According to HISS, an O dangling bond (backed by one Al) with F in place of the O near the interface of amorphous Al2O3 on monolayer WSe2 (1.2 Å into the amorphous Al2O3 from interface 2) (remark: one site in one model; the defect moves or rebonds away from this site; includes a wider rearrangement of the stack; not checked against measurements) has a passivation reaction energy (negative if exothermic) exchanging atoms with F2 molecules and O2 molecules (Fermi level at mid-gap of monolayer WSe2) of -1.38 eV.